Simulation summary

AlN4Sc2Y in P2/m, monoclinic
functional: DFT (PBE)
directionally averaged hole effective mass (harmonic mean): 0.322 mₑ
GH: 125.8 GPa
modulus of elasticity (Hill average): 308.2 GPa

MgO4Sn3 in I4mm, tetragonal, two-dimensional structure, 2 layers
functional: PBEsol+D3
directionally averaged hole effective mass (harmonic mean): 1.403 mₑ

Ga3Al2P4As in R3m
functional: DFT (PBE)
directionally averaged hole effective mass (harmonic mean): 0.227 mₑ
GH: 47.43 GPa
modulus of elasticity (Hill average): 117.8 GPa
C11: 147.8 GPa
C12: 44.80 GPa

CsGeCl3 in P21/m
functional: DFT (PBE)
directionally averaged hole effective mass (harmonic mean): 2.443 mₑ